Calculated properties

Hf2PdNi3Al2 (space group P-4m2)
functional: DFT (r2SCAN)
cell length a: 4.331 angstrom
lattice constant c: 6.164 angstrom

AmCl3 (space group P6_3/m, hexagonal)
functional: DFT-PBEsol
cell length a: 7.328 angstrom
lattice constant c: 4.117 angstrom
density: 6.060 g/cm³
mean nearest-neighbour distance: 2.827 angstrom
separation of the closest pair of atoms: 2.827 angstrom
experiment: a = 7.38, c = 4.25 Å (hexagonal), density 5.87 g/cm³ (hexagonal, 298 K)